* BeSiSb2 (space group Amm2): SevenNet-l3i5 (machine-learned potential) formation enthalpy 0.11 eV/atom
* F6 Mn1 Tc1 (space group Fm-3m, cubic), ferromagnetic: WC (remark: doubtful: it includes the strain energy of another functional's geometry) formation enthalpy -2.28 eV/atom
* Mg2 Pb1 Te5 Zn2 (space group R3m, rhombohedral): PET-MAD-S 1.6 (machine-learned potential) formation enthalpy -0.70 eV/atom
* wurtzite-derived beryllium silicon nitride: DFT-PBEsol formation enthalpy -1.37 eV/atom
* MnPt5Ga4 (space group P4/mmm): optB86b-vdW (remark: doubtful: it includes the strain energy of another functional's geometry) formation enthalpy -0.47 eV/atom
* MgSiS3 (space group C2/c): r2SCAN+rVV10 (remark: doubtful: it includes the strain energy of another functional's geometry) formation enthalpy -1.14 eV/atom
* Fe1 Mo1 S6 Sr2 (space group Fm-3m, cubic): r2SCAN+rVV10 (remark: doubtful: it includes the strain energy of another functional's geometry) formation enthalpy -1.16 eV/atom
* B1 Ga1 N2 (space group P-4m2, tetragonal): DFT-PBEsol formation enthalpy -0.66 eV/atom
* Sn2CuTe2F2 (space group P-4m2): DFT-PBEsol formation enthalpy -0.95 eV/atom
* Ta3Al4 (space group Immm): DFT-PBEsol formation enthalpy -0.17 eV/atom
* Br1 I3 Na2 Sn1 (space group I4mm, tetragonal): DFT-PBEsol formation enthalpy -1.01 eV/atom
* ordered Mg<sub>0.5</sub>Zn<sub>0.5</sub>Sc<sub>2</sub>Ag (space group R-3m, rhombohedral): vdW-DF2 formation enthalpy -0.23 eV/atom